{"compound": "reaction SiHBr* → SiH* + Br* on Si-terminated ZrSi2(021) (axes c < a < b)", "method": "rev-vdW-DF2", "length of the breaking Si-Br bond in the transition state [angstrom]": 2.70, "modulus of the imaginary harmonic frequency of the transition structure on a rigid slab [cm^-1]": 83, "q_Bader(ads) at the TS [e]": -0.54, "ΔZPE‡ (forward) [eV]": -0.02}
{"compound": "TiSi(210) surface reaction SiBr3CH3* → SiBr2CH3* + Br* (Si-terminated slab, cell edges b < c < a)", "method": "rev-vdW-DF2", "length of the breaking Si-Br bond in the transition state [angstrom]": 2.32, "modulus of the imaginary harmonic frequency of the transition structure on a rigid slab [cm^-1]": 35, "q_Bader(ads) at the TS [e]": -0.15, "ΔZPE‡ (forward) [eV]": -0.01}